Calculated properties

According to PBEsol on HSE06 geometries, substitutional palladium on the silicon site in β-silicon nitride (P6_3/m) (charge -1, spin 3/2, about Cs symmetry, nucleus: N with 2 Si at 1.66 to 1.67 Å and 1 Pd at 2.01 Å, 2.01 Å from the atom with the most spin, mean of 2 alike) (remark: the ground state is unsure) has a ¹⁴N Fermi contact hyperfine constant of 7.88 MHz, a dipolar hyperfine coupling T of ¹⁴N (A∥ = A_iso + 2T) of 2.83 MHz, a quadrupolar coupling constant CQ for nitrogen-14 of -1.93 MHz and a site spin magnetisation (Voronoi-cell integration) of 0.253 electrons.